Computed values

substitutional N_O defect at the (110) 180° domain wall of Pca2_1 HfO2, with the tetragonal pattern reversed and the polar layers in register, charge -1, defect at (0.25, 0.75, 0.25) of the non-polar parent's cell, 3-fold O site, one defect per 73 Å² of wall, wall moving with oxygen crossing the cation plane
functional: HSE06 on r²SCAN+rVV10 geometries
remark: not checked against measurements; depends on the cell's width; uncorrected for its images' field, which can attract the wall
ΔE‡ of the domain-wall step through the defect, easier direction: 0.259 eV
harder-direction activation barrier for a domain-wall step across the defect: 0.377 eV
overall migration barrier of the domain wall past the defect in the easier direction: 0.388 eV
overall migration barrier of the domain wall past the defect in the harder direction: 0.391 eV

sinoite (disilicon dinitride oxide), Rh incorporated on the Si sublattice
functional: DD-RSH-CAM
lowest thermodynamically stable charge state: -4 e

diamond-cubic Ge [Fd-3m], Ga on Ge's site next to P on Ge's site, at the measured lattice, charge 0, C3v symmetry
functional: DFT (r2SCAN)
average P–Ge bond length (3 bonds of the defect P, 64-site supercell, single k-point): 2.407 Å
net spin magnetic moment: 0 μB

SrHfO3 perovskite with 1 Mg on Hf sites and 1 oxygen vacancy per 8 f.u., stress-free P1 cell, most stable ordering found, pseudocubic frame with a ≤ b ≤ c
functional: DFT-PBEsol
remark: the same calculation in PBEsol on the r2SCAN+rVV10 structure missed its lab check
ε∞ along a: 4.28
ε∞ (E ∥ b): 4.31
ε∞ (E ∥ c): 4.30

adsorbed CH2CCH on the Si-terminated (011) surface of MnP-type RhSi (axis convention b < a < c)
functional: RPBE//rev-vdW-DF2
remark: the same calculation in rev-vdW-DF2 missed its lab check
ΔEf [CH4(g)/H2(g) reference]: 4.59 eV

alpha-quartz silicon(IV) oxide [No. 154], Zr incorporated on the Si sublattice, spin-polarized, total moment 0 μB at charge state 0 and 1 μB at charge state -1
functional: DD-r²SCAN
remark: the same atoms are lower as another defect
generalised configuration coordinate offset ΔQ between the 0 and -1 charge states: 4.79 amu^½ Å
maximum ionic displacement between the 0 and -1 charge states: 0.54 Å

amorphous phase of In-Ga-Zn-O with 3:1:2 cation stoichiometry, In atom (bonded to 5 O at 2.05 to 2.31 Å), pristine, quenched model 1
functional: LAK on r²SCAN geometries
remark: such values missed their lab check, which had only other elements; a learned potential made the glass
¹¹⁵In quadrupolar coupling constant C_Q: -205 MHz

bare Ru(0001) slab, reaction [C4H10O3P]H* + Hf(NMe2)4 → [C4H10O3P]Hf(NMe2)3* + HNMe2 (Hf(NMe2)4 = tetrakis(dimethylamido)hafnium) at a full inhibitor layer of butylphosphonic acid (bound by BuPO3H2 → PC4H10O3* + ½ H2; 5.7 per nm²), less one molecule per cell,, cell footprint 1.57 nm², gas pressure set to 10 Pa
functional: transition-state theory on rev-vdW-DF2//r²SCAN+rVV10
remark: not checked against measurements; a chelated product may be lower; a lower path may exist; a product has no bond to the surface, and might desorb; an inhibitor lifts off the surface, over an unknown barrier; from a constrained structure, not a true saddle; the reference layer relaxed to a lower form; with estimated vibrations
log10 of the reverse rate constant in s⁻¹ at 250 °C: -0.3